Calculated properties

| compound | symmetry | theory | ΔE_f [eV atom⁻¹] | observed |
|---|---|---|---|---|
| Sn4Si | P4_1 | r2SCAN meta-GGA | 0.07 | - |
| Mn3CoAl10 | P63/mmc | r2SCAN meta-GGA | -0.29 | - |
| Fe2P2O7Cl2 | P-3 | r2SCAN+U | -1.96 | - |
| InCoLaO5 | Pbam | r2SCAN+U | -2.16 | - |
| InSi | P-3m1 | r2SCAN meta-GGA | 0.10 | - |
| RhSc2 | I4/mmm | r2SCAN meta-GGA | -0.67 | - |
| SiTeSe | P2_1/m | rev-vdW-DF2 | -0.11 | - |
| AlCu3Ti2 | P6_3/mmc | r2SCAN meta-GGA | -0.28 | - |
| WBaC2 | P1 | r2SCAN+rVV10 | -0.08 | - |
| Mn3Sc4In6Al11O36 | P321 | r2SCAN meta-GGA | -2.84 | - |
| RuIrSe4 | Pnma | r2SCAN+rVV10 | -0.47 | - |
| Mg3B6C8 | P2_1 | r2SCAN meta-GGA | -0.17 | - |
| tetragonal indium sulfide | - | r2SCAN meta-GGA | -0.77 | formation enthalpy = -355.8 kJ/mol (298 K) |
| Ti3V2Os3 | R-3m | OFR2 | -0.55 | - |
| V4LiO4F | I4/m | r2SCAN+U | -2.24 | - |
| WCu3La4O12 | P6_3/mmc | r2SCAN+U | -2.64 | - |